Computed values

body-centered cubic Ta(110)/cubic antiperovskite Ca3PN(110) contact | r²SCAN+rVV10 with HSE06 band edges (remark: this method failed a lab check: a barrier's change between two metals on one substrate) | Schottky barrier height for electrons 0.233 eV | Schottky barrier height for holes 1.39 eV